formula & case & method & remark & absolute IR intensity A per cell (E ∥ surface, both directions summed) [km/mol] \\
\hline
hydroxylated α-cristobalite SiO$_{2}$(101) (single silanols, 4.9 OH/nm²) & band of the skeletal bend at C bonded to three C and Ru (2 modes per cell) at the reacting site before the step O-Ru(EtCp)* + N2H4 → O-Ru(NHNH2)* + EtCpH (earlier: Ru(EtCp)(dmpd) binds at O-H and loses dmpd as Hdmpd; dmpd = 2,4-dimethylpentadienyl), in-plane cell area of 1.6 nm² & DFT (PBEsol) & not checked against measurements; another conformer than in r2SCAN+rVV10; rough, from few k-points & 5.3 \\